First-principles data

Formula & Space group & Method & Theoretical band-gap energy [eV] \\
\hline
Hf$_{3}$TiN & No. 38 & optB86b-vdW & 0.00 \\